DFT results

- Hf_Zr at the 180° domain wall on (010) in polar orthorhombic Hf0.5Zr0.5O2 (space group Pca2_1), with the tetragonal pattern kept and the polar layers in register, cations ordered in planes that alternate along c, charge 0, defect at (0.5, 0, 0.5) of the non-polar parent's cell, one defect per 53 Å² of wall, wall moving with oxygen staying in its cation tetrahedron: r²SCAN on r²SCAN+rVV10 geometries (remark: not checked against measurements) barrier for the wall to step through the defect (easier direction) 0.182 eV, barrier for the wall to step through the defect (harder direction) 0.209 eV, highest overall climb for the wall to pass the defect (easier direction) 0.210 eV, highest overall climb for the wall to pass the defect (harder direction) 0.210 eV, barrier for the same area of wall without the defect 0.158 eV
- two-atom system of uncharged Si and Ir in free space, lowest electronic state found, spin-unrestricted: scalar-relativistic r²SCAN expectation value of S² (1.2 Å apart) 0.76, expectation value of S² (1.3 Å apart) 0.76, expectation value of S² (1.4 Å apart) 0.76, expectation value of S² (1.5 Å apart) 0.76, expectation value of S² (1.6 Å apart) 0.76, expectation value of S² (1.8 Å apart) 0.76
- gas-phase MoOClBr fragmenting into MoOCl and atomic bromine: r²SCAN-D4//ωB97X-D3(BJ) (remark: not checked against measurements) bond dissociation energy at 0 K 3.86 eV
- surface reaction SiH4* + Br* ⟶ SiH3* + HBr* on the Mo(110) slab: rev-vdW-DF2 (remark: not checked against measurements) reaction energy (each species adsorbed separately) 2.19 eV
- aniline adsorbed on 4H-SiC(0001), with one OH on each top Si atom, coverage 1.02 per nm², intact: r²SCAN+rVV10 (remark: an idealized termination) deformation energy of the surface 0.17 eV, deformation energy of the adsorbate 0.04 eV, interaction energy of the deformed adsorbate and surface -0.85 eV, nonlocal dispersion term of the adsorption energy -0.37 eV
- breakdown of CH3C(C)CCH already adsorbed on ruthenium (0001) into CH3CC* and CHC*: harmonic transition-state theory on RPBE//rev-vdW-DF2 log10 of the forward rate constant in s⁻¹ (200 °C) -0.2, log10 of the forward rate constant in s⁻¹ (300 °C) 2.2, log10 of the forward rate constant in s⁻¹ (400 °C) 3.9, log10 of the backward rate constant in s⁻¹ (300 °C, per site at unit coverages) 1.7
- H-decorated O vacancy near the interface of amorphous SiO2 on amorphous InGaZnO4, 2.2 Å into the amorphous InGaZnO4 from interface 2: r²SCAN (remark: one site in one model; shallow levels aren't counted; the passivant doesn't stay bonded at the defect; includes a wider rearrangement of the stack) stable charge across the gap of amorphous InGaZnO4 3 e
- W(110) with 3.5×10¹⁴ Cl/cm² on its terrace, etch step *WCl + *Cl → WCl2(g) (the W is an adatom, and takes Cl from the terrace), 1.13 nm² cell: r²SCAN+rVV10 (remark: not checked against measurements) activation barrier 0.74 eV, reverse barrier (from the adsorbed products) 0.73 eV
- V_Si near the interface of Si0.75Ge0.25 grown pseudomorphically on Si(001), 2.1 Å into the Si0.75Ge0.25 from interface 1, at a site bonded to 4 Si: HISS (remark: one site in one model; a nearby site is lower; a lower state of another sort isn't counted; the same calculation in HSE06 missed its lab check) transition level above valence band of Si0.75Ge0.25 (+1/0) 0.04 eV, transition level above valence band of Si0.75Ge0.25 (0/-1) 0.69 eV
- diamond-cubic Ge, P_Ge center, charge +1, no free-carrier scattering, 1e20 defects/cm³, 300 K, relaxation-time approximation: HSE06 (partly with r²SCAN force constants) + T-matrix and Boltzmann transport (remark: the same calculation in r2SCAN missed its lab check on dopants that give free carriers) phonon frequency (below which 50% of the heat is carried) 1.3 THz, phonon mean free path (below which 50% of the heat is carried) 540 nm
- gas-phase negative-ion formation process VBr + e⁻ → Br + V⁻: PBE0-D3(BJ)//ωB97X-D3(BJ) (remark: not checked against measurements; includes a large, rough spin-orbit shift) thermochemical threshold energy at 0 K 3.30 eV
- amorphous In-Ga-Zn-O (In:Ga:Zn = 2:2:1), Zn atom (bonded to 4 O; 2.93 Å from the defect) at interstitial H (charge +1; as a hydroxyl; nearest metals Zn at 2.4 Å, In at 2.4 Å, Zn at 2.6 Å, Ga at 2.7 Å and Zn at 2.9 Å): r²SCAN (remark: not checked against measurements; a learned potential made the glass; without the cell's charged background, about 0.2 eV higher per unit of positive charge; with the core hole its sign may differ) initial-state Zn 1s binding-energy shift (relative to its element's mean in the defect-free film) 0.02 eV, initial-state Zn 1s binding-energy shift (relative to the same atom without the defect) 0.06 eV
- TaCl2Br2⁻ formation by electron attachment to gas-phase TaCl3Br2 with loss of a neutral chlorine atom: B2GP-PLYP-D3(BJ)//ωB97X-D3(BJ) (remark: not checked against measurements) thermochemical threshold energy at 0 K 1.84 eV
- gas-phase negative ion formation via e⁻ + IrO2Cl → IrO2 + Cl⁻: r²SCAN-D4//ωB97X-D3(BJ) (remark: not checked against measurements) thermochemical threshold energy at 0 K 0.21 eV
- Si0.5Ge0.5(100), with OH on each dimer's Si and H on its Ge, on alternate sides of the row, reaction BuSH → SBu* + H* (by S-H scission, opening one of the surface's Si-Ge bonds; BuSH = butanethiol), 1.22 nm² cell: r²SCAN+rVV10 (remark: one random arrangement of the alloy) H-Ge distance at the transition state (a bond that the reaction forms) 2.51 Å, S-Si distance at the transition state (a bond that the reaction forms) 2.30 Å, S-H distance at the transition state (a bond that the reaction breaks) 1.37 Å, Ge-Si distance at the transition state (a bond that the reaction breaks) 3.76 Å, lower bound on the transition state's imaginary frequency 125 cm-1, zero-point correction to the transition-state energy (relative to the separated reactants) 0.01 eV
- amorphous HfO2 film surface with an areal OH density of 6.7/nm², reaction C4H10O3P* + H2 → BuPO3H2 + H* at a full inhibitor layer of butylphosphonic acid (bound by BuPO3H2 + OH* → PC4H10O3* + H2O; 3.3 per nm²), 1.19 nm² cell: HSE06-D3(BJ)//r²SCAN+rVV10 (remark: r2SCAN+rVV10 missed its lab check on layers' densities and losses; one patch of a glass that a learned potential made) activation barrier (from the adsorbed state) 1.80 eV, transition-state energy (relative to the separated reactants) 1.77 eV, reaction energy (from the separated reactants to the separated products) 3.72 eV
- CH2CC(a) → CHCC(a) + H(a) on the Si-terminated (110) face of Mo5Si3: harmonic transition-state theory on RPBE//rev-vdW-DF2 log10 of the forward rate constant in s⁻¹ (200 °C) 4.6, log10 of the forward rate constant in s⁻¹ (300 °C) 6.2, log10 of the forward rate constant in s⁻¹ (400 °C) 7.3, log10 of the backward rate constant in s⁻¹ (300 °C, per site at unit coverages) 5.6
- Ge in place of one Si atom in the top plane of the Si-terminated MnP-type RhSi(011) surface, axes b < a < c: r²SCAN+rVV10 on rescaled rev-vdW-DF2 geometries (remark: the same calculation in rev-vdW-DF2 missed its lab check on pure metals) substitution energy (Ge taken from solid Ge, Si returned to solid Si) 0.21 eV, segregation energy (from the like site 4.2 Å deep, negative if this site is favored) -0.43 eV
- amorphous gallium-zinc oxide (1:5 Ga:Zn), Zn atom (bonded to 4 O; 2.79 Å from the defect) at interstitial H (charge -1; as H on metal; nearest metals Zn at 1.6 Å, Zn at 2.7 Å, Zn at 2.8 Å, Zn at 3.0 Å and Zn at 3.2 Å): r²SCAN (remark: not checked against measurements; a learned potential made the glass; usually not the lowest form at this charge; includes a lasting rearrangement of the glass; without the cell's charged background, about 0.2 eV higher per unit of positive charge; with the core hole its sign may differ) initial-state Zn 1s binding-energy shift (relative to its element's mean in the defect-free film) -0.32 eV, initial-state Zn 1s binding-energy shift (relative to the same atom without the defect) 0.06 eV
- bare Rh(111) slab, surface Rh atom (bonded to 9 Rh, and to O of the adsorbate; 0.1 Å above the adsorbate-free surface's top heavy atom) beside intact adsorbed EtOH, coverage 1.01 per nm²: r²SCAN on r²SCAN+rVV10 geometries Bader charge of Rh (ground state) 0.11 e, Bader charge of Rh (with the core hole, counting its charge) -0.02 e
- Ga2O3 in the amorphous state, O atom (bonded to 3 Ga; 2.95 Å from the defect) at interstitial H (charge -1; as H on metal; nearest metals Ga at 1.5 Å, Ga at 3.0 Å, Ga at 3.1 Å, Ga at 3.1 Å and Ga at 3.2 Å): HSE06 on r²SCAN geometries (remark: such values missed their lab check; a learned potential made the glass; usually not the lowest form at this charge) quadrupole coupling C_Q of ¹⁷O 5.03 MHz
- P_Se point defect in suspended monolayer 1T-PtSe2: HSE06 most stable charge with Fermi level in mid gap 0.00 e, highest stable charge 1 e, lowest stable charge -1 e
- reaction H2O* + O* → 2 OH* on Ni/Si-terminated NiSi(010) (axes b < a < c): RPBE//rev-vdW-DF2 activation barrier from the separately adsorbed reactants 0.15 eV
- amorphous In-Ga-Zn-O (In:Ga:Zn = 3:1:2), O atom (neighbours In at 2.03 Å (which has 5 O), Ga at 2.08 Å (4 O), In at 2.14 Å (6 O), In at 2.19 Å (6 O); H at 2.29 Å; 2.29 Å from the defect) at interstitial H (charge -1; as H on metal; nearest metals Ga at 1.8 Å, In at 1.8 Å, Zn at 2.9 Å, In at 3.0 Å and In at 3.3 Å): r²SCAN (remark: such values missed their lab check; a learned potential made the glass; usually not the lowest form at this charge) quadrupole coupling C_Q of ¹⁷O -2.63 MHz, field-gradient asymmetry η 0.48